crystal  space group  functional  result
In4MgAgSe8  R3m  r²SCAN+rVV10  mean Bader atomic volume of silver 23.2 Å3; mean Bader atomic volume of magnesium 6.0 Å3; mean Bader atomic volume of indium 18.0 Å3; mean Bader atomic volume of selenium 32.1 Å3
nickel trichloride  P312  r²SCAN+U+rVV10  enthalpy of formation -0.64 eV/atom
Ac2Fe3CoSi4  P-4m2  r²SCAN  distance between the nearest cobalt and silicon atoms 2.32 Å; distance between the nearest iron and silicon atoms 2.32 Å; distance between the nearest actinium and silicon atoms 3.31 Å
Ni8Zn2Sn  C2/m  r²SCAN  nearest-neighbour Ni–Ni distance 2.41 Å; distance between the nearest nickel and zinc atoms 2.46 Å; distance between the nearest nickel and tin atoms 2.56 Å
RhV  Cmmm  r²SCAN  elastic stiffness C44 136 GPa; elastic stiffness C55 61.1 GPa; elastic stiffness C66 99.5 GPa
SnHfSr2O6  Fm-3m  r²SCAN shifted to the HSE06 gap  optical absorption edge at 10 μm⁻¹ (direct transitions only) 6.86 eV; α_direct at λ = 589 nm 0.00 per μm; theoretical maximum power conversion efficiency of a 0.5 μm thick solar cell from direct absorption 0.0 %
Np2NiKS4  Cmcm  r²SCAN  enthalpy of formation -1.73 eV/atom
InCs4Br5  I4  HSE06  computed electronic band gap 4.01 eV
AuCu2NaCl8  P2/m  HSE06  computed direct gap Eg^dir 2.60 eV; computed band gap with SOC 2.50 eV
Ga6Pt9Ca2  P6/mmm  r²SCAN  interband contribution to ε2 at 3 eV 7.1; interband contribution to ε2 at 5 eV 4.8
NiY2P2  P63/mmc  r²SCAN  CIELAB lightness L* 70; a* coordinate in CIELAB color space -3; CIE 1976 b* coordinate 7; C*ab 8
SrPtGa6  P4/mmm  r²SCAN  computed band gap with SOC 0.00 eV